Simulation summary

Calculations on MoO2I2 on NH/Mo(321) at a precoverage of 12.6 NH/nm² (slab cell with a surface area of 1.11 nm²) with rev-vdW-DF2 (remark: it may split as it lands) yield a d_min(Mo_ads-Mo_surf) of 2.59 angstrom, a shortest I–Mo bond length between adsorbate and surface of 2.88 angstrom, a shortest O–Mo bond length between adsorbate and surface of 2.02 angstrom, a maximum Mo–I bond distance in the adsorbate of 2.86 angstrom and a maximum Mo–O bond distance in the adsorbate of 2.06 angstrom.
With r2SCAN meta-GGA, we obtain for an O vacancy with added NH near the interface of amorphous Al2O3 on amorphous InGaZnO4 (6.4 Å into the amorphous InGaZnO4 from interface 1) (remark: one site in one model; the glass itself may hold the carrier; the passivant doesn't stay bonded at the defect; the defect moves or rebonds away from this site; includes a wider rearrangement of the stack; an unsure charge correction; its depth differs with its charge; the same calculation in HSE06 missed its lab check) an E(+6/+4) − EV, with EV of amorphous InGaZnO4 of 0.19 eV.
Calculations on the third transition state in the aqueous cleavage of the Ge-Si bond of Ge(SiH3)2(OH)-SiH3 (a cluster model of SiGe) by water (helped by NH3) (3 further explicit waters, etchant at 1 mol/L, associative path; at this point: H transfer) with B3LYP-D4/C-PCM yield a d(Ge–Si) for the bond to the leaving group of 4.141 angstrom and a modulus of the imaginary frequency ωi of 1127 1/cm.
With RPBE, we obtain for GaP (F-43m) (in shear on (111) along [1-10], other stresses relaxed) a shear component of the Cauchy stress at an imposed shear strain of 1.4% of 0.58 GPa, a shear component of the Cauchy stress at an imposed shear strain of 3.5% of 1.45 GPa, a shear component of the Cauchy stress at an imposed shear strain of 7% of 2.85 GPa, a shear component of the Cauchy stress at an imposed shear strain of 10.5% of 4.16 GPa, a shear component of the Cauchy stress at an imposed shear strain of 14% of 5.33 GPa and a shear component of the Cauchy stress at an imposed shear strain of 17.5% of 6.34 GPa.
Calculations on an O atom (bonded to 1 In and 3 Zn; 3.31 Å from the defect) at an O vacancy holding one H (charge +1; as H on metal; the missing O was bonded to 2 In and 2 Zn; nearest metals Zn at 2.0 Å, In at 2.1 Å, Zn at 2.1 Å, In at 2.5 Å and Zn at 2.9 Å) in a-InZnO (In:Zn = 1:2) with LAK on r2SCAN geometries (remark: such values missed their lab check; a learned potential made the glass) yield a C_Q (e²qQ/h) of ¹⁷O of -1.65 MHz.
Calculations on SiHI2 adsorbed on the Br-precovered (6.4 nm⁻²), Si-terminated (112) surface of tetragonal WSi2 (slab cell with a surface area of 1.24 nm²) with rev-vdW-DF2 (remark: the surface itself rearranges; the layer rearranges into a higher form than its reference, and a lower one may exist; the layer has a lower arrangement that the search missed) yield a net adsorbate charge (Bader partitioning of the electron density) of -0.04 e, a work function change upon adsorption, ΔΦ of -0.13 eV and an ω_max of the adsorbate (harmonic) of 2106 1/cm.
With RPBE, we obtain for Cu at the Σ5 (210)[001] symmetric tilt grain boundary in bcc W (number of solute atoms per unit GB area = 1.11 nm⁻²) (remark: the same calculation in r2SCAN missed its lab check) a lowest segregation energy E_seg,min with respect to the most stable solute site in bulk W (negative if bound) of -1.46 eV.
With r2SCAN+rVV10, we obtain for the band of the antisymmetric Ge-H stretch of GeH3 bonded to Si (mixed with the antisymmetric Ge-H stretch of GeH3 bonded to Ge; 2 modes per cell) at the reacting site after the step Ge2H6(g) → GeH3* + GeH3* (at the two atoms of one dimer (bare Si and bare Ge)) on otherwise H-covered Si(001)-2×1 (2.4 nm² cell) (remark: the product may have lower forms) an intensity-weighted band centre (harmonic) of 2134 1/cm, an anharmonic wavenumber estimated from a Morse potential of 2056 1/cm and a harmonic wavenumber after deuteration (H → D) of 1521 1/cm.
With HSE06 ΔSCF on r2SCAN geometries, we obtain for N on O's site next to Sc on Hf's site in HfZrO4 (Pc) (polar orthorhombic phase, Hf and Zr in alternate (001) planes, charge +2, on the O site with 2 Hf at 2.04 to 2.13 Å and 1 Zr at 2.17 Å, atom: Sc with 6 O at 2.01 to 2.25 Å and 1 N at 2.09 Å, part of the defect) (remark: such values missed their lab check, which had only other elements) a Sc 2p core-level binding energy shift relative to substitutional Sc on the Hf site in charge state -1 of -0.35 eV.
Calculations on diffusion of the pair of substitutional B and a vacancy on Si sites along the (103)[010] symmetric tilt grain boundary in C11b MoSi2 with DFT (PBEsol) (remark: not checked against measurements) yield a defect formation energy at the boundary minus that of the same defect in bulk MoSi2 of -2.03 eV.
With RPBE, we obtain for interstitial O next to a vacancy of Re in Al6Re (Cmcm) (remark: not checked against measurements; probably only metastable against splitting into two defects) a formation energy relative to the most stable O site in the extreme Al-rich limit, where a native defect has zero formation energy of 0.28 eV, a formation energy relative to the most stable O site in the extreme Re-rich limit, where a native defect has zero formation energy of 2.81 eV and a formation energy relative to the most stable O site, at the midpoint of the chemical potential range of 1.55 eV.
With DD-PBE0 on HSE06 geometries, we obtain for the In–Ga complex (In_Sn–Ga_Sn) in rutile SnO2 (charge -1, spin 1/2, about Cs symmetry, nucleus: Sn with 6 O at 2.01 to 2.16 Å, 2.16 Å from the atom with the most spin) (remark: the isotropic part lacks core polarization) an isotropic ¹¹⁹Sn hyperfine coupling constant A_iso of 140 MHz and an axial component b of the tin-119 hyperfine tensor (A∥ = A_iso + 2b) of 6.81 MHz.
With r2SCAN+rVV10, we obtain for rocksalt CaO with 2 Ca replaced by Mg in a supercell of 16 formula units (one quasi-random cell, stress-free, space group Fmmm, pseudocubic axes a ≤ b ≤ c) (remark: this method missed its lab check) a frequency of the soft mode polarized along a of 206 1/cm, a b-axis soft-mode frequency of 194 1/cm, a soft phonon frequency for polarization along c of 194 1/cm, an a-axis soft-mode contribution normalized to the a-axis ionic dielectric constant of 0.36, a relative weight of the soft mode in the phonon part of the permittivity (E ∥ b) of 0.11 and a fractional soft-mode contribution to ε_ion along c of 0.11.
With HSE06 hybrid DFT, we obtain for Na substituting for Sb (Na_Sb) in stibnite Sb2S3 (#62) (at the 4c position, 6 × S at ⟨d⟩ = 2.84 Å) a r_min(Na–S), charge state q = +2 of 2.69 angstrom, a Na off-site displacement, q = +2 of 1.70 angstrom, a r_min(Na–S), charge state q = 0 of 2.80 angstrom, a Na off-site displacement, q = 0 of 0.69 angstrom, a r_min(Na–S), charge state q = -2 of 2.80 angstrom and a Na off-site displacement, q = -2 of 0.28 angstrom.
With G0W0@ωB97X-D3(BJ)//ωB97X-D3(BJ), we obtain for gaseous ZnMe(dmae) (name: (2-dimethylaminoethoxo)(methyl)zinc) (remark: not checked against measurements) a binding energy of occupied level 8, counted from the highest, with levels of like energy grouped of 13.9 eV, a binding energy of occupied level 9, counted from the highest, with levels of like energy grouped of 14.6 eV, a binding energy of occupied level 10, counted from the highest, with levels of like energy grouped of 14.7 eV, a binding energy of occupied level 11, counted from the highest, with levels of like energy grouped of 15.0 eV, a binding energy of occupied level 12, counted from the highest, with levels of like energy grouped of 15.8 eV and a binding energy of occupied level 13, counted from the highest, with levels of like energy grouped of 15.8 eV.
With CCSD(T) with measured sublimation enthalpies and rev-vdW-DF2's formation energy of the solid, we obtain for the reaction 3 Al(CH3CH(CH2)CH3)3(g) + 2 NiCp(NO)(g) → Ni2Al3(s) + 2 CpH(g) + 9 CH3C(CH2)CH3(g) + 7/2 H2(g) + 2 NO(g) a ΔH_rxn(298 K) of 4.21 eV.
Calculations on an As vacancy near the interface of Al2O3 on As-terminated GaAs(001) (3.6 Å into the GaAs from interface 1, the upper As-terminated (001) face of GaAs against Al2O3, at a site bonded to 4 Ga) with HSE06 hybrid DFT (remark: one site in one model; a metastable level; the defect moves or rebonds away from this site; not converged with the cell's size; this method missed its lab check) yield a 0/-1 trap level above the GaAs valence band edge of 0.48 eV, a trap level (0/-1) below EC of GaAs of 0.76 eV, an E(0/-1) − EV, with EV of amorphous Al2O3 of 4.44 eV, an energy from the 0/-1 transition level up to the amorphous Al2O3 CBM of 0.99 eV, a -2/-3 trap level above the GaAs valence band edge of 0.96 eV and a trap level (-2/-3) below EC of GaAs of 0.29 eV.
With r2SCAN+rVV10, we obtain for Ni4 on θ-TaN(0001) terminated by a full NH layer in place of the next N (without surface reaction) (remark: this method missed its lab check; rests on an intact structure that is metastable against reacting with the surface; the program warned about an electronic state; the slab's magnetism may be an artefact; the flat form may be barely stable, or a saddle; an idealized termination) a heaped or upright minus flat-lying energy difference of -0.31 eV.
With r2SCAN on r2SCAN+rVV10 geometries, we obtain for the reaction La-O + HBr → La-Br + H-O of one molecule with one La-O bond in amorphous-phase La2O3 (one typical site: 2.46 Å bond, attacked La with 7 O neighbors, leaving O with 4 La neighbors, angles to the bond 104°, 106° and 135°) (remark: the same calculation in r2SCAN+rVV10 missed its lab check on reaction energies; a learned potential made the glass; other bonds change too; the search is unsure in glasses with a metal; the molecule falls apart with no barrier; the attacked bond doesn't fully break; includes a lasting rearrangement of the glass) a ΔrE relative to the infinitely separated molecule and glass, negative if exoergic of -0.83 eV.
With PBEsol on HSE06 geometries, we obtain for Zn substituting for Ti (Zn_Ti) in tetragonal SrTiO3 (#140) (charge -1, spin 1/2, about C1 symmetry, nucleus: Zn with 6 O at 2.04 to 2.15 Å, part of the defect, 2.15 Å from the atom with the most spin) (remark: this charge is never the stable one; some of the distortion may be the host's own; the isotropic part lacks core polarization) a ⁶⁷Zn Fermi contact parameter a of -6.90 MHz and a ⁶⁷Zn anisotropic hyperfine constant b (A∥ = a + 2b) of 4.53 MHz.
Calculations on Ni(CH2CHCH2)/NiSi2(111) (Si-terminated, Si precoverage 7.8 nm⁻²) (slab cell with a surface area of 1.15 nm²) with rev-vdW-DF2 (remark: this method missed its lab check on clean surfaces; the surface itself rearranges) yield a formation energy relative to Ni(s), CH4(g) and H2(g) of 1.78 eV and an adsorption energy penalty vs. the clean surface (positive = weaker binding) of 0.14 eV.
Calculations on H2 on Al3Ti(110) with Al termination and an I precoverage of 8.6 per nm² (slab cell with a surface area of 1.4 nm²) with rev-vdW-DF2 (remark: the surface itself rearranges; the layer rearranges into a lower form than its reference; the layer has a lower arrangement that the search missed; the search may have missed a lower arrangement of the layer; may include a further rebuilding of the surface) yield a H-H bond length of the adsorbed species of 0.75 angstrom.
With PBEsol on HSE06 geometries, we obtain for C on O's site next to Sr on Zr's site in monoclinic ZrO2 (P21/c) (charge -1, spin 1/2, on the O site with 3 Zr at a mean 2.09 Å, about C1 symmetry, nucleus: O with 4 Zr at 2.13 to 2.27 Å, 2.71 Å from the atom with the most spin) an isotropic ¹⁷O HFCC of -4.56 MHz, an anisotropic part b of the ¹⁷O hyperfine interaction (A∥ = a_iso + 2b) of -1.93 MHz, a ¹⁷O quadrupole coupling constant of -0.81 MHz and a spin density integrated over the atom's Voronoi cell of 0.014 electrons.
With LAK on r2SCAN geometries, we obtain for an O atom (bonded to 2 Ga and 1 Zn; 3.33 Å from the defect) at interstitial H (charge +1; as a hydroxyl; nearest metals Ga at 2.4 Å, Zn at 2.5 Å, In at 2.6 Å, In at 3.1 Å and Zn at 3.1 Å) in a-InGaZnO4 (cooling rate 3 K/ps) (remark: such values missed their lab check; a learned potential made the glass) a C_Q (e²qQ/h) of ¹⁷O of 4.62 MHz.
Calculations on a Ga atom (bonded to 4 O; 3.45 Å from the defect) at interstitial H (charge -1; as a hydroxyl; nearest metals Ga at 2.3 Å, Ga at 2.6 Å, In at 2.6 Å, In at 2.9 Å and Ga at 3.1 Å) in a-InGaO (In:Ga = 1:1) with HSE06 on r2SCAN geometries (remark: such values missed their lab check; a learned potential made the glass; metals trap two of the electrons, and in HSE06 such forms are almost never as stable as charge +1; includes a lasting rearrangement of the glass) yield a C_Q(⁷¹Ga) of -11.5 MHz.
With r2SCAN meta-GGA, we obtain for a Zn atom (bonded to 4 O; 2.69 Å from the defect) at an O vacancy holding one H (charge -1; as H on metal; the missing O was bonded to 2 In and 2 Zn; nearest metals In at 1.7 Å, In at 2.1 Å, Zn at 2.3 Å, Zn at 2.3 Å and In at 3.2 Å) in amorphous In-Ga-Zn oxide (In:Ga:Zn = 4:2:3) (remark: such values missed their lab check; a learned potential made the glass; metals trap two of the electrons, and in HSE06 such forms are almost never as stable as charge +1) a C_Q (e²qQ/h) of ⁶⁷Zn of 26.1 MHz and an asymmetry parameter η of the electric field gradient tensor of 0.67.
Calculations on Sr-Sn co-doped wurtzite GaN with 16.7% Sr and 16.7% Sn on the cation sites (zero pressure, single Ga32Sr8Sn8N48 SQS realization, uniform (no nucleation or domain walls) switching through the layered hexagonal structure) with DFT (PBEsol) (remark: the same calculation in r2SCAN+rVV10 missed its lab check; real films switch at far lower fields) yield an intrinsic coercive field from the maximum slope of the switching path, forward of 33.9 MV/cm and an intrinsic switching field from the maximum slope of the energy path, backward of 31.1 MV/cm.
With r2SCAN meta-GGA, we obtain for an O atom (bonded to 1 In and 3 Zn; 2.76 Å from the defect) at an O vacancy (charge 0; the missing O was bonded to 1 In and 3 Zn; nearest metals Zn at 1.5 Å, Zn at 1.6 Å, Zn at 1.6 Å, In at 2.4 Å and Zn at 3.6 Å) in a-In–Ga–Zn–O with cation ratio In:Ga:Zn = 1:1:4 (remark: not checked against measurements; a learned potential made the glass; with the core hole its sign may differ) a ΔEB(O 1s, initial state) with respect to the pristine-film O average of -0.13 eV and an initial-state O 1s core-level binding energy shift relative to the same atom in the defect-free structure of 0.15 eV.
With r2SCAN meta-GGA, we obtain for a free-standing 0.47 nm diameter [2-1-10] nanowire of Ti (#194) (3 atoms in one repeat length) a broken-bond fraction of the ideal bulk-truncated structure (bulk bonds ≤ 3.45 Å) of 56 % and a fraction of undercoordinated atoms in the ideal bulk-cut structure of 100 %.
With r2SCAN on HSE06 geometries, we obtain for Be on Ga's site next to Mn on Ga's site in wurtzite GaN (P63mc) (charge -1, spin 2, about Cs symmetry, nucleus: Ga with 4 N at 1.92 to 1.96 Å, 3.23 Å from the atom with the most spin, mean of 2 alike) a ⁶⁹Ga quadrupole coupling constant of -5.55 MHz and a spin density integrated over the atom's Voronoi cell of 0.009 electrons.
Calculations on an O atom (bonded to 1 In, 2 Ga and 1 Zn at 1.84 to 2.45 Å) in a-In–Ga–Zn–O with cation ratio In:Ga:Zn = 2:3:1 (quenched structure 5, no defects) with HSE06 on r2SCAN geometries (remark: such values missed their lab check; a learned potential made the glass) yield a C_Q (e²qQ/h) of ¹⁷O of 3.14 MHz.
Calculations on an O vacancy near the interface of SiO2 on Si(110) (2.6 Å into the amorphous SiO2 from interface 1, total charge 0, reaction: Si-Si + H2 → Si-H + H-Si) with RPBE (remark: one path at one site in one model; may include a change elsewhere in the stack; not checked against measurements) yield a forward activation energy of 2.20 eV, a barrier height for the reverse reaction of 2.58 eV and a reaction energy, ΔE of -0.38 eV.